Q: What does HSE06 ΔSCF on r2SCAN geometries give for an O atom (of a hydroxyl; neighbours Zn at 2.12 Å (which has 4 O), In at 2.25 Å (5 O), In at 2.40 Å (6 O); H at 0.970 Å; 0.97 Å from the defect) at interstitial H (charge +1; as a hydroxyl; nearest metals In at 2.8 Å, Zn at 2.9 Å, In at 3.0 Å, Zn at 3.0 Å and In at 3.1 Å) in underdense amorphous InGaZnO4 of density 5.24 g/cm³ (remark: a learned potential made the glass; includes a lasting rearrangement of the glass; without the cell's charged background, about 0.2 eV higher per unit of positive charge)?
A: The core-level O 1s binding-energy shift (relative to its element's mean in the defect-free film) is 0.65 eV.